{"formula": "ScRhCuSi2", "sg": "I-4m2", "case": "(100) surface, 3.8 Å film", "xc": "PET-OMAD-S (machine-learned potential)", "surface energy γ [J m-2]": 1.77}
{"formula": "MgZn2WN4(100) surface", "sg": "I-42m, no. 121", "case": "film 4.7 angstroms in thickness", "xc": "HSE", "surface energy γ [J m-2]": 2.15}
{"formula": "MnBiO4", "sg": "I41/amd", "case": "(110) surface, 7.7 Å film", "xc": "r2SCAN+rVV10", "surface energy γ [J m-2]": 0.69}
{"formula": "WPt3(100) surface", "sg": "Pmmn, no. 59", "case": "film 9.1 angstroms in thickness", "xc": "HSE", "remark": "doubtful: it includes the strain energy of another functional's geometry", "surface energy γ [J m-2]": 2.17}
{"formula": "Ta5W(100) surface", "sg": "Cmmm, no. 65", "case": "film 13.8 angstroms in thickness", "xc": "PET-OMat-S (machine-learned potential)", "surface energy γ [J m-2]": 2.38}
{"formula": "Ni3AgSn3", "sg": "Cm", "case": "(010) surface, 10.2 Å film", "xc": "HSE", "remark": "doubtful: it includes the strain energy of another functional's geometry", "surface energy γ [J m-2]": 1.08}
{"formula": "rock-salt strontium polonide(001) surface", "case": "film 16.9 angstroms in thickness", "xc": "PBEsol+SOC", "remark": "doubtful: it includes the strain energy of another functional's geometry", "surface energy γ [J m-2]": 0.31}
{"formula": "HfTaGe(001) surface", "sg": "I4/mmm, no. 139", "case": "film 14.6 angstroms in thickness", "xc": "r2SCAN+D3(BJ)-ATM", "surface energy γ [J m-2]": 2.10}
{"formula": "Ir4Ni(0001) surface", "sg": "R-3m, no. 166", "case": "film 10.7 angstroms in thickness", "xc": "MS-B86bl", "remark": "doubtful: it includes the strain energy of another functional's geometry", "surface energy γ [J m-2]": 2.73}
{"formula": "Cs2Pb2STe2(010) surface", "sg": "C2/m, no. 12", "case": "film 10.5 angstroms in thickness", "xc": "GAM", "remark": "doubtful: it includes the strain energy of another functional's geometry", "surface energy γ [J m-2]": 0.16}
{"formula": "KSnH", "sg": "Ama2", "case": "(100) surface, 14.0 Å film", "xc": "DFT-LDA", "remark": "doubtful: it includes the strain energy of another functional's geometry", "surface energy γ [J m-2]": 0.47}
{"formula": "Ir4CuAl5(101) surface", "sg": "P4/mmm, no. 123", "case": "film 8.8 angstroms in thickness", "xc": "vdW-DF-C09", "remark": "doubtful: it includes the strain energy of another functional's geometry", "surface energy γ [J m-2]": 3.27}
{"formula": "MgS2", "sg": "Pa-3", "case": "(110) surface, 8.6 Å film", "xc": "GGA-PBEsol", "surface energy γ [J m-2]": 0.82}
{"formula": "Y4AgZn(101) surface", "sg": "P4/mmm, no. 123", "case": "film 10.2 angstroms in thickness", "xc": "LDA (VWN)", "remark": "doubtful: it includes the strain energy of another functional's geometry", "surface energy γ [J m-2]": 1.38}
{"formula": "U2Fe2Sn(100) surface", "sg": "P4/mbm, no. 127", "case": "film 10.8 angstroms in thickness", "xc": "DFT-LDA", "remark": "doubtful: it includes the strain energy of another functional's geometry", "surface energy γ [J m-2]": 1.88}
{"formula": "RuRh3(0001) surface", "sg": "P63/mmc, no. 194", "case": "film 6.5 angstroms in thickness", "xc": "PET-OMat-S (machine-learned potential)", "surface energy γ [J m-2]": 2.16}
{"formula": "SrPd2In(10-10) surface", "sg": "P63/mmc, no. 194", "case": "film 11.9 angstroms in thickness", "xc": "DFT-LDA", "remark": "doubtful: it includes the strain energy of another functional's geometry", "surface energy γ [J m-2]": 1.28}
{"formula": "MgSnP(100) surface", "sg": "P4/nmm, no. 129", "case": "film 17.5 angstroms in thickness", "xc": "r²SCAN", "surface energy γ [J m-2]": 0.51}
{"formula": "MgAg2In(110) surface", "sg": "Fm-3m, no. 225", "case": "film 7.0 angstroms in thickness", "xc": "GGA-PBEsol", "surface energy γ [J m-2]": 0.83}
{"formula": "HgZn2O3", "sg": "Fdd2", "case": "(010) surface, 5.1 Å film", "xc": "PET-OMat-S (machine-learned potential)", "surface energy γ [J m-2]": 0.47}
{"formula": "TaMo8(110) surface", "sg": "I4/mmm, no. 139", "case": "film 13.3 angstroms in thickness", "xc": "TM", "remark": "doubtful: it includes the strain energy of another functional's geometry", "surface energy γ [J m-2]": 3.36}
{"formula": "magnesium telluride(010) surface", "sg": "Pmmn, no. 59", "case": "film 21.0 angstroms in thickness", "xc": "HSE", "surface energy γ [J m-2]": 0.25}
{"formula": "Fe3Al2", "sg": "Fdd2", "case": "(100) surface, 6.4 Å film", "xc": "CHGNet 0.3.0 (machine-learned potential)", "remark": "doubtful: the cells may differ in a second way, such as a distortion that only some of them made, so their differences needn't come from the stated change", "surface energy γ [J m-2]": 1.19}
{"formula": "Co2Ag2Cu(11-20) surface", "sg": "R3m, no. 160", "case": "film 4.0 angstroms in thickness", "xc": "SevenNet-l3i5 (machine-learned potential)", "surface energy γ [J m-2]": 1.33}
{"formula": "RuPt2Ni2Al5", "sg": "P4mm", "case": "(110) surface, 8.5 Å film", "xc": "r²SCAN", "surface energy γ [J m-2]": 1.58}
{"formula": "WMoSiGe3(010) surface", "sg": "Cm, no. 8", "case": "film 8.2 angstroms in thickness", "xc": "MACE-MPA-0 (machine-learned potential)", "surface energy γ [J m-2]": 2.01}
{"formula": "MgHg2Zn2Te5(100) surface", "sg": "Imm2, no. 44", "case": "film 4.4 angstroms in thickness", "xc": "GGA-PBEsol", "surface energy γ [J m-2]": 0.22}
{"formula": "ScPt2Si2", "sg": "P4/nmm", "case": "(100) surface, 5.8 Å film", "xc": "PET-OMat-S (machine-learned potential)", "surface energy γ [J m-2]": 1.38}
{"formula": "VW2Cr3(110) surface", "sg": "P4/mmm, no. 123", "case": "film 8.4 angstroms in thickness", "xc": "HISS", "remark": "doubtful: it includes the strain energy of another functional's geometry", "surface energy γ [J m-2]": 3.91}
{"formula": "V7W6(10-11) surface", "sg": "R-3m, no. 166", "case": "film 8.4 angstroms in thickness", "xc": "HSE", "remark": "doubtful: it includes the strain energy of another functional's geometry", "surface energy γ [J m-2]": 3.33}
{"formula": "LaY2Sc2", "sg": "P4/mbm", "case": "(101) surface, 11.5 Å film", "xc": "HSE", "remark": "doubtful: it includes the strain energy of another functional's geometry", "surface energy γ [J m-2]": 1.02}
{"formula": "CrIr3(311) surface", "sg": "Pm-3m, no. 221", "case": "film 6.8 angstroms in thickness", "xc": "r²SCAN", "surface energy γ [J m-2]": 3.18}